* CaSn2Cu3O6 (P4mm): LDA ΔHf -1.32 eV atom⁻¹
* TiVPt2Se8 (P2/m): HSE (remark: doubtful: it includes the strain energy of another functional's geometry) ΔHf -0.72 eV atom⁻¹